With r2SCAN, we obtain for a-Ge–As–Se (20 at.% Ge, 44 at.% As and 36 at.% Se) (remark: a learned potential made the glass) a low-frequency dielectric constant of 13.5.
With r2SCAN, we obtain for a-Sn–Ge–Te (15 at.% Sn, 14 at.% Ge and 71 at.% Te) (remark: a learned potential made the glass) a low-frequency dielectric constant of 35.4.
With r2SCAN, we obtain for a-Hf0.63Sr0.27Al0.1Ox (remark: a learned potential made the glass) a low-frequency dielectric constant of 14.8.
With r2SCAN, we obtain for a-Hf0.53Ti0.24Lu0.15Sc0.08Ox (remark: a learned potential made the glass) a low-frequency dielectric constant of 18.7.
Calculations on a-Si-Mg-O-N (cation ratio Si:Mg = 59:41, N/(N+O) = 0.42) with r2SCAN (remark: a learned potential made the glass) yield a low-frequency dielectric constant of 8.57.
Calculations on a-Hf0.63Zr0.25La0.12Ox with r2SCAN (remark: a learned potential made the glass) yield a low-frequency dielectric constant of 20.3.
With r2SCAN, we obtain for amorphous Zn46Si19In18Mg17 oxide (remark: a learned potential made the glass) a low-frequency dielectric constant of 10.5.
Calculations on amorphous silicon-tellurium (50 at.% Si and 50 at.% Te) with r2SCAN (remark: a learned potential made the glass) yield a low-frequency dielectric constant of 12.2.